DFT results

Formula, System, Method, Remark, "Activation energy for long-range migration out of the deepest trap site, charge +1 [eV]"
H at an interstitial site in amorphous In-Si-Zn oxide (In:Si:Zn = 3:1:2 at. ratio), "sample #6, 145 atoms", DD-PBE0, "a learned potential made the glass; the activation energy is too high, to judge by measurements on In-Ga-Zn oxides", 1.19
H at an interstitial site in amorphous In-Sn-Zn oxide (In:Sn:Zn = 3:1:2 at. ratio), "sample #2, 145 atoms", HSE06 (relaxed in HSE06), "a learned potential made the glass; the activation energy is too high, to judge by measurements on In-Ga-Zn oxides", 1.05
interstitial H in amorphous In-Ga-Sn-Zn oxide (In:Ga:Sn:Zn = 2:1:1:2), "sample #6, 145 atoms", HISS, "a learned potential made the glass; the activation energy is too high, to judge by measurements on In-Ga-Zn oxides", 1.66